r²SCAN gives HRbS [I4/m] (lattice parameters set to CsHS values) a mean distance to the nearest neighbour of 1.998 Å and a mean distance from the Rb site to its 4 nearest neighbours of 3.289 Å.
r²SCAN predicts that O$_2$Sb [C2/c] (lattice parameters set to BiO$_2$ values) has a mean distance to the nearest neighbour of 2.019 Å and a mean distance from the Sb site to its first shell of neighbours of 2.086 Å.
r²SCAN predicts that Cu2IrHg [P4/mmm] (on the lattice of Cu2IrZn) has a mean distance to the nearest neighbour of 2.586 Å and a mean distance from the Hg site to its 12 nearest neighbours of 2.613 Å.
HSE06+D3 gives Cl [I4/m] a mean distance to the nearest neighbour of 1.971 Å, a lattice constant a of 11.98 Å, a lattice constant c of 4.021 Å and a mean distance from the Cl site to its first shell of neighbours of 1.971 Å.
GGA-PBEsol gives F$_6$HfHg [R-3] a mean distance to the nearest neighbour of 2.036 Å and a mean distance from the Hf site to its 6 nearest neighbours of 2.000 Å.
HSE06+D3 predicts that Al$_2$BrClSe$_2$ [Cm] (lattice parameters set to Al$_2$Te$_2$ClBr values) has a mean distance to the nearest neighbour of 2.257 Å and a mean distance from the Se site to its 3 nearest neighbours of 2.463 Å.
r²SCAN predicts that F$_3$Ni [Pm-3m] (lattice parameters set to TiF$_3$ values) has a mean distance to the nearest neighbour of 1.956 Å and a mean distance from the Ni site to its 6 nearest neighbours of 1.956 Å.
HSE gives LaO$_4$Ta [I4$_1$/a] (under biaxial strain of +3.6% in the (001) plane, other dimensions fixed) a mean distance to the nearest neighbour of 1.983 Å, a shortest distance from Ta to its first shell of neighbours of 1.875 Å and a longest distance from Ta to its first shell of neighbours of 1.875 Å.
r²SCAN predicts that BaBrCl [P4/nmm] (lattice parameters set to SrClBr values) has a mean distance to the nearest neighbour of 3.103 Å and a mean distance from the Ba site to its 8 nearest neighbours of 3.122 Å.
r²SCAN gives GaAl2BAs4 [R3m] (on the lattice of GaAl2BP4) a mean distance to the nearest neighbour of 2.231 Å and a mean distance from the As site to its first shell of neighbours of 2.277 Å.
GGA-PBEsol predicts that HfMoTa$_2$ [P4/mmm] (lattice parameters set to TiTa$_2$Mo values) has a mean distance to the nearest neighbour of 2.751 Å and a mean distance from the Hf site to its 14 nearest neighbours of 3.021 Å.
r²SCAN predicts that Nb$_2$Sn [Cmmm] (lattice parameters set to Hf$_2$Sn values) has a mean distance to the nearest neighbour of 2.998 Å and a mean distance from the Nb site to its 12 nearest neighbours of 3.137 Å.